First-principles data

Co2 Fe3 Mn1 in #164 (biaxially strained by +1.5% in the (0001) plane) was studied in GGA-PBE, where its net magnetic moment equals 2.08 μB per atom.
A nanosheet of S2 Se2 Sn1 V1 (uniaxially strained in-plane by +0.75%, normal to a shortest lattice vector) was studied in AM05, where its net magnetic moment equals 0.13 μB per atom.
Mn2CoPd in P4/mmm (+2% uniaxial strain along [001]) was studied in r²SCAN+rVV10, where its net magnetic moment equals 2.31 μB per atom.
Within GGA-PBE, Cu1 Ge2 O5 Sn1 in #156 is found to have a net magnetic moment of 0.02 μB per atom.
La1 Li1 O6 Ru2 in #123 (at p = 20 GPa) was studied in LDA (remark: doubtful), where its net magnetic moment equals 0.00 μB per atom.
Within GGA-PBE, Mn4 Se1 Te3 in #166 (-0.75% [0001] uniaxial strain) is found to have a net magnetic moment of 0.00 μB per atom.
Within GGA-PBE, rocksalt holmium bismuthide (+4.5% shear deformation between [110] and [001]) is found to have a net magnetic moment of 1.87 μB per atom.
Co2Ni2CuPd in P3m1 (+2% uniaxial strain along [0001], other dimensions held) was studied in GGA-PBE, where its net magnetic moment equals 0.84 μB per atom.
Within PBE+U, Mn3 O13 Ta4 in #8 is found to have a net magnetic moment of 0.25 μB per atom.
A sheet of CdNi2Cl6 (on the lattice of MnNi2Cl6) was studied in GGA-PBEsol, where its net magnetic moment equals 0.44 μB per atom.
Within LDA (VWN)+U, a nanosheet of CoCl2 (cobalt(II) chloride) (uniaxially strained by +4% along a shortest lattice vector) is found to have a net magnetic moment of 1.00 μB per atom.
LaYCo4P4 in C2/m (-1% biaxial strain in the (001) plane) was studied in GGA-PBE, where its net magnetic moment equals 0.29 μB per atom.